Simulation summary

* rhodochrosite (MnCO3) in R-3c: WC (remark: not the ground state) maximum spin magnetic moment on a single atom 4.173 μ_B [experimental value: ordered moment 5 μB (calcite, for Mn)]